First-principles data

PBEsol+DMFT run on WCo7 in Fm-3m finished: largest lasting moment of a d shell in the paramagnet = 0.894 μB, largest instantaneous moment of a d shell = 1.671 μB, mass enhancement of the quasiparticles = 1.903
PBEsol+DMFT run on Zr4VC3N2 in R-3m finished: largest lasting moment of a d shell in the paramagnet = 0.183 μB, largest instantaneous moment of a d shell = 1.772 μB, mass enhancement of the quasiparticles = 1.111
PBEsol+DMFT run on Sc6RuSe2 in P-62m finished: largest lasting moment of a d shell in the paramagnet = 0.062 μB, largest instantaneous moment of a d shell = 1.478 μB, mass enhancement of the quasiparticles = 1.013
PBEsol+DMFT run on Sr2Cu2O5 in Pbam finished: largest lasting moment of a d shell in the paramagnet = 0.018 μB, largest instantaneous moment of a d shell = 0.862 μB, mass enhancement of the quasiparticles = 1.159
PBEsol+DMFT run on Ti3Pt12Cu in P4/mmm, using the Mn3Pt12Cu cell parameters finished: largest lasting moment of a d shell in the paramagnet = 0.046 μB, largest instantaneous moment of a d shell = 1.559 μB, mass enhancement of the quasiparticles = 1.014
PBEsol+DMFT run on Sc3TiC2 in P63/mmc, at 6 GPa finished: largest lasting moment of a d shell in the paramagnet = 1.867 μB, largest instantaneous moment of a d shell = 2.351 μB, mass enhancement of the quasiparticles = 2.239
PBEsol+DMFT run on NaFeAlH6 in P312 finished: largest lasting moment of a d shell in the paramagnet = 0.000 μB, largest instantaneous moment of a d shell = 1.292 μB
PBEsol+DMFT run on Ti6O in P-31m finished: largest lasting moment of a d shell in the paramagnet = 0.110 μB, largest instantaneous moment of a d shell = 1.649 μB, mass enhancement of the quasiparticles = 1.247
PBEsol+DMFT run on NbPt3 in Pm-3m finished: largest lasting moment of a d shell in the paramagnet = 0.375 μB, largest instantaneous moment of a d shell = 1.744 μB, mass enhancement of the quasiparticles = 1.171
PBEsol+DMFT run on Co6BSnPb in P4/nmm finished: largest lasting moment of a d shell in the paramagnet = 0.366 μB, largest instantaneous moment of a d shell = 1.448 μB, mass enhancement of the quasiparticles = 1.709
PBEsol+DMFT run on Ti6Al2O in Fm-3m finished: largest lasting moment of a d shell in the paramagnet = 0.120 μB, largest instantaneous moment of a d shell = 1.645 μB
PBEsol+DMFT run on Sr2CoB2O6 in C2/m, biaxial ε∥ = +3%, (001) plane finished: largest lasting moment of a d shell in the paramagnet = 2.888 μB, largest instantaneous moment of a d shell = 2.908 μB
PBEsol+DMFT run on RbNiO6I in P312, 6 GPa finished: largest lasting moment of a d shell in the paramagnet = 0.039 μB, largest instantaneous moment of a d shell = 1.170 μB
PBEsol+DMFT run on Co4ZnAl3 in P4/mmm finished: largest lasting moment of a d shell in the paramagnet = 0.118 μB, largest instantaneous moment of a d shell = 1.332 μB, mass enhancement of the quasiparticles = 1.410
PBEsol+DMFT run on KCuF6 in R-3 finished: largest lasting moment of a d shell in the paramagnet = 0.000 μB, largest instantaneous moment of a d shell = 1.107 μB
PBEsol+DMFT run on ZrAlNi6 in P4/mmm finished: largest lasting moment of a d shell in the paramagnet = 0.091 μB, largest instantaneous moment of a d shell = 1.001 μB, mass enhancement of the quasiparticles = 1.481